DFT results

Formula	Symmetry	System	measured	Theory	Remark	Result
Ga2NP	P3m1	(11-20) surface, thickness t = 5.3 Å	-	DFT (PBEsol)	-	valence band maximum below the vacuum level 5.42 eV
In2SSe	P6_3mc	isolated sheet, 3L	-	PBE+D3(BJ)	-	calculated smallest direct gap 1.012 eV
GeHfO8Zr2	Pm	-	-	PBE0@PBE	-	calculated largest gap near EF 6.356 eV; calculated HOMO-LUMO gap 6.356 eV
Zn5S4Te	I-4m2	(100) surface, 4.0 Å film	-	DFT (PBE)	-	E_vac − E_CBM 3.34 eV
hexagonal La2O3	P-3m1	-	formation enthalpy = -1790 kJ/mol, or -3.71 eV/atom (298 K)	PBEsol+D3(BJ)	doubtful: it includes the strain energy of another functional's geometry	formation energy -3.51 eV/atom
titanium vanadium tungsten silicide (Ti6V3WSi6)	P312	-	-	PET-MAD-S 1.6 (machine-learned potential)	-	mean atomic volume 14.5 Å³/atom
Sc2CuS3Se	P-6m2	Br substituting for Se, 1 in 4	-	DFT (LDA)	-	mean density of states in a window of roughly ±0.4 eV centred on EF 0.408 states/eV per atom; net spin magnetization integrated over the cell 0.000 μ_B; largest on-site spin moment 0.000 μ_B
STe3Zn4	P-43m	-	-	DFT (PBE)	-	highest Γ-point phonon frequency of the simulation cell 241.1 cm-1; mixing enthalpy with respect to F-43m ZnTe and F-43m ZnS 43.71 meV atom⁻¹
6H-SZn	-	(10-10) surface, thickness t = 10.9 Å	-	DFT (PBEsol)	-	surface energy per unit area 0.88 J m⁻²
lutetium yttrium nitride (Lu2YN3)	Immm	(010) surface, thickness t = 4.8 Å	-	hybrid DFT (HSE06)	-	E_vac − E_CBM 1.79 eV
indium gallium nitride (In3Ga2N5)	Cm	substitutional Al impurity at the In site (Al_In) (site 1 of 3), substitution level 1/9	-	DFT (PBEsol)	-	substitution energy -2.89 eV
hafnium zirconium oxide (Hf3ZrO8)	Pmm2	substitutional Y impurity at the Hf site (Y_Hf) (site 2 of 2), substitution level 1/6	-	DFT (PBEsol)	-	lattice constant a 3.599 Å; unit cell dimension b 7.242 Å; c 5.159 Å; avg. dopant–NN distance (4 neighbors) 2.243 Å; ΔV_atom/V_atom 2.388 %